Calculated properties

1. La1 Pd1 Pt2 Si2 (P-3m1, trigonal): DFT-r2SCAN lattice constant a 4.214 Å, lattice constant c 7.055 Å, density 10.59 g/cm³, mean distance to the nearest neighbour 2.618 Å, shortest distance between two atoms 2.441 Å
2. Mg1 Se2 Te4 Zn5 (P3m1, trigonal), neutral Se self-interstitial (Se_i), 36-atom supercell: RS-DDH computed widest gap near the Fermi level 1.246 eV, computed gap between filled and empty levels 1.246 eV
3. C1 La1 Ni2 Sb1 (Cmcm, orthorhombic): DFT-PBEsol volume 16.4 Å³ per atom
4. Co4CuAg5Al4 (P-1): EAM (force field) bulk modulus 129 GPa
5. As1 Ni5 Zr1 (P4/mmm, tetragonal), neutral As-site vacancy (VAs), 28-atom supercell: DFT-PBEsol density of states within about 0.4 eV of the Fermi level 0.369 states/eV per atom
6. Ag2 Cr2 S6 Si1 (C2/m, monoclinic): r²SCAN+rVV10 (remark: not the ground state) mean electron effective mass 0.52 electron masses
7. Fe7 V6 (R-3m, rhombohedral): SevenNet-0 (machine-learned potential) elastic constant C44 43.07 GPa, Poisson's ratio (Hill average) 0.374, longitudinal speed of sound in a polycrystal 5.896 km/s, transverse speed of sound in a polycrystal 2.646 km/s, elastic Debye temperature 390.0 K
8. Pd1 V2 (Fmmm, orthorhombic): DFT-r2SCAN lattice constant a 4.299 Å, lattice constant b 4.302 Å, lattice constant c 9.046 Å, density 8.268 g/cm³, mean distance to the nearest neighbour 2.566 Å, mean distance from V to its 14 nearest neighbours 2.792 Å